First-principles data

Crystal & Space group & Case & Theory & Remark & Result \\
\hline
CoV2O6 & C2/m, no. 12 & neutral vacant vanadium site (Va(V)), supercell size: 27 atoms & DFT (PBEsol) & - & net spin moment of the cell 10 μB; largest spin moment on one atom 2.418 μB \\
Ga3AlO6 & Cm, no. 8 & neutral vacant aluminum site (VAl), supercell size: 40 atoms & DFT (PBEsol) & - & net spin moment of the cell 3 μB; largest spin moment on one atom 0.464 μB \\
Ga2Al2SbAs3 & P-4m2, no. 115 & germanium substitutional on antimony (GeSb), on 1 of 4 sublattice sites & DFT (PBEsol) & doubtful & net spin moment of the cell 0.276 μB; largest spin moment on one atom 0.033 μB \\
SiGe3C4 & P-43m, no. 215 & antimony substitutional on silicon (SbSi), on 1 of 4 sublattice sites & DFT-LDA & doubtful & net spin moment of the cell 0.000 μB; largest spin moment on one atom 0.000 μB \\
MoSSe & P-6m2, no. 187 & arsenic substitutional on selenium (AsSe) (site 1 of 2), on 1 of 12 sublattice sites & PBE+D3(BJ) & doubtful & net spin moment of the cell 0.295 μB; largest spin moment on one atom 0.049 μB \\
NiSb2O4 & P4_2/mbc, no. 135 & neutral vacant antimony site (VSb), supercell size: 28 atoms & DFT (PBEsol) & not the ground state & net spin moment of the cell 5 μB; largest spin moment on one atom 0.994 μB \\
anti-CdCl2-type Cs2O & R-3m & N substituting for O, 25% N & r2SCAN+D4 & - & net spin moment of the cell 1 μB; largest spin moment on one atom 0.596 μB \\
GeSi3 & R3m, no. 160 & neutral vacant silicon site (VSi) (next to 3 Ge and 1 Si), supercell size: 28 atoms & DFT (PBE) & doubtful & net spin moment of the cell 0.222 μB; largest spin moment on one atom 0.045 μB \\
wurtzite AlAs & P6_3mc, no. 186 & neutral vacant aluminum site (VAl), supercell size: 36 atoms & DFT (PBEsol) & doubtful & net spin moment of the cell 0.243 μB; largest spin moment on one atom 0.038 μB \\
B6N5P & R3, no. 146 & neutral vacant boron site (VB) (site 4 of 4), supercell size: 48 atoms & r2SCAN meta-GGA & - & net spin moment of the cell 3 μB; largest spin moment on one atom 0.374 μB \\
W2S3Se & P-3m1, no. 164 & antimony substitutional on selenium (SbSe), on 1 of 6 sublattice sites & PBE+D3(BJ) & doubtful: the moment doesn't fit the electron count, so bands are partly filled on this k-mesh & net spin moment of the cell 0.766 μB; largest spin moment on one atom 0.107 μB \\
CdI2-type MgBr2 & - & sulfur substitutional on bromine (SBr), -0.5% biaxial strain in the (0001) plane, 1/18 doping & BLYP+D3(BJ) & - & net spin moment of the cell 1 μB; largest spin moment on one atom 0.729 μB \\
HfTi2GeO8 & Cmm2 & neutral O vacancy (site 2 of 4), 24-atom cell & PBEsol+U & - & net spin moment of the cell 0.000 μB; largest spin moment on one atom 0.514 μB \\
Li3Sb & Fm-3m, no. 225 & neutral vacant lithium site (VLi) (next to 4 Li and 4 Sb), supercell size: 32 atoms & DFT (PBE) & doubtful: the moment doesn't fit the electron count, so bands are partly filled on this k-mesh & net spin moment of the cell 0.777 μB; largest spin moment on one atom 0.044 μB \\
CrSBr & Pmmn, no. 59 & neutral vacant sulfur site (VS), supercell size: 36 atoms & rVV10 & - & net spin moment of the cell 38 μB; largest spin moment on one atom 2.976 μB \\
GeCrTe3 & - & aluminum substitutional on chromium (AlCr) in a sheet, 16.7% Al doping & DFT (PBEsol) & - & net spin moment of the cell 15 μB; largest spin moment on one atom 2.802 μB \\
NaBaCeAsO6 & F-43m & neutral Na-on-Ce antisite, 40-atom cell & DFT (PBEsol) & doubtful: the moment doesn't fit the electron count, so bands are partly filled on this k-mesh & net spin moment of the cell 2.334 μB; largest spin moment on one atom 0.200 μB \\
CsKPdBr4 & Pmmm, no. 47 & neutral vacant palladium site (VPd), supercell size: 28 atoms & r2SCAN meta-GGA & - & net spin moment of the cell 2 μB; largest spin moment on one atom 0.403 μB \\
ZnSnS3 & R3c, no. 161 & neutral vacant zinc site (VZn), supercell size: 30 atoms & PBEsol+D3(BJ) & doubtful: the moment doesn't fit the electron count, so bands are partly filled on this k-mesh & net spin moment of the cell 1.589 μB; largest spin moment on one atom 0.128 μB \\
thortveitite-type Sc2Si2O7 & - & hafnium substitutional on scandium (HfSc), on 1 of 6 sublattice sites & DFT (PBE) & doubtful: the moment doesn't fit the electron count, so bands are partly filled on this k-mesh & net spin moment of the cell 0.852 μB; largest spin moment on one atom 0.148 μB \\
SnSSe & P-3m1, no. 164 & tantalum substitutional on tin (TaSn), ε_biaxial = -0.8%, strain plane (0001) in the ordered-cell basis, Ta doping level 25% & r2SCAN+D3(BJ)-ATM & doubtful: the moment doesn't fit the electron count, so bands are partly filled on this k-mesh & net spin moment of the cell 0.714 μB; largest spin moment on one atom 0.422 μB \\
BeZn2S3 & P3m1, no. 156 & indium substitutional on zinc (InZn) (site 2 of 2), 12.5% In doping & r2SCAN meta-GGA & doubtful: the moment doesn't fit the electron count, so bands are partly filled on this k-mesh & net spin moment of the cell 0.775 μB; largest spin moment on one atom 0.202 μB \\
gamma-Si3N4 & - & neutral vacant nitrogen site (VN), supercell size: 28 atoms & r2SCAN meta-GGA & doubtful & net spin moment of the cell 0.499 μB; largest spin moment on one atom 0.106 μB \\
HCaOCl & P6_3mc, no. 186 & phosphorus substitutional on oxygen (PO), 12.5% P doping & DFT (PBE) & - & net spin moment of the cell 1 μB; largest spin moment on one atom 0.350 μB \\
ZnIn2Se4 & I-4, no. 82 & neutral vacant indium site (VIn) (site 1 of 2), supercell size: 35 atoms & DFT (PBEsol) & - & net spin moment of the cell 1 μB; largest spin moment on one atom 0.184 μB \\
LiGdSe2 & R-3m, no. 166 & neutral vacant lithium site (VLi), supercell size: 28 atoms & r2SCAN+D4 & - & net spin moment of the cell 48.07 μB; largest spin moment on one atom 6.980 μB \\
epsilon-FeSi & - & neutral vacant iron site (VFe), supercell size: 32 atoms & DFT (PBEsol) & - & net spin moment of the cell 1.998 μB; largest spin moment on one atom 0.518 μB \\
Ba2FeTaO6 & P4/mmm & N substituting for O (next to 1 Ta), 16.7% N & HSE06 hybrid DFT & - & net spin moment of the cell 4 μB; largest spin moment on one atom 3.545 μB \\
AlPO4 & I-4, no. 82 & germanium substitutional on phosphorus (GeP), on 1 of 5 sublattice sites & WC & - & net spin moment of the cell 1 μB; largest spin moment on one atom 0.109 μB \\
TiVS4 & P-3m1, no. 164 & gallium substitutional on vanadium (Ga(V)), -2.4% biaxial strain in the (0001) plane, 1/4 doping & PBE+D3(BJ) & doubtful & net spin moment of the cell 0.797 μB \\
Al4P3Sb & R3m, no. 160 & neutral aluminum-on-phosphorus antisite (AlP) (site 2 of 3), supercell size: 32 atoms & DFT (PBE) & doubtful: the moment doesn't fit the electron count, so bands are partly filled on this k-mesh & net spin moment of the cell 1.111 μB; largest spin moment on one atom 0.119 μB \\
Bi2Sb2S3Te3 & - & germanium substitutional on antimony (GeSb) (site 1 of 2) in a sheet, on 1 of 4 sublattice sites & DFT (PBE) & doubtful: the moment doesn't fit the electron count, so bands are partly filled on this k-mesh & net spin moment of the cell 0.778 μB; largest spin moment on one atom 0.122 μB \\